{"compound": "Cs₂LiAmI₆", "space_group": "Fm-3m", "method": "r2SCAN+rVV10", "Am spin moment magnitude (with SOC) [μ_B]": 5.81, "net μ_spin (SOC) [μB per formula unit]": 5.87}
{"compound": "Fr₂SbCl₅", "space_group": "I4mm", "system": "Sb-121 Moessbauer spectrometry", "method": "r2SCAN+rVV10", "Sb isomer shift relative to InSb [mm/s]": -6.92, "e²qQ for Sb [mm/s]": 7.53, "main component Vzz of the EFG tensor at Sb [×10²¹ V/m²]": -17.2, "quadrupole asymmetry parameter for antimony": 0.00}
{"compound": "Cs₃RbF", "space_group": "P2₁/c", "method": "r2SCAN+rVV10", "mean atoms-in-molecules (AIM) charge on Cs [e]": 0.53, "mean atoms-in-molecules (AIM) charge on Rb [e]": -0.68, "mean atoms-in-molecules (AIM) charge on F [e]": -0.90}
{"compound": "Fr₂LiGdI₆", "space_group": "Fm-3m", "method": "r2SCAN+rVV10", "ΔEf [eV/atom]": -1.65}